Computed values

Compound & Space group & Method & Result \\
\hline
AlCu$_{14}$Mn & Amm2 & DFT-r2SCAN & nearest neighbours (Cu–Cu) 2.52 Å; nearest neighbours (Cu–Al) 2.53 Å; nearest neighbours (Mn–Cu) 2.55 Å \\
Ca$_{4}$SbTe$_{3}$ & Pm$\bar{3}$m & r2SCAN+rVV10 & electrons per atom (filled shells, Sb 5s) 1.8; band centre from the Fermi level (filled shells, Sb 5s) -7.91 eV; electrons per atom (filled shells, Sb 5p) 4.6; band centre from the Fermi level (filled shells, Sb 5p) -0.67 eV; electrons per atom (filled shells, Te 5s) 1.8; band centre from the Fermi level (filled shells, Te 5s) -10.24 eV \\
Ni$_{2}$Hf$_{2}$Mg$_{3}$ & Cmmm & DFT-r2SCAN & calculated band gap 0.00 eV \\
BaSbSe2F & P-1 & r2SCAN+rVV10 & hole density of states mass 5.5 m_e; effective density of valence states at 300 K 3.3e+20 per cm³; distance to the next valence band 0.00 eV \\